DFT results

ordered TlCl0.5I0.5 (P4/mmm) / MACE-MPA-0 (machine-learned potential) / C44: 3.42 GPa / Poisson's ratio (Hill): 0.311